According to DFT (r2SCAN), an O atom (bonded to 1 In and 2 Ga at 1.86 to 2.09 Å) in amorphous InGaZnO4 (cooled at 270 K/ps) (defect-free, quenched sample 3) (remark: such values missed their lab check; a learned potential made the glass) has an oxygen-17 quadrupolar coupling C_Q of 5.64 MHz and an asymmetry parameter η of the electric field gradient tensor of 0.07.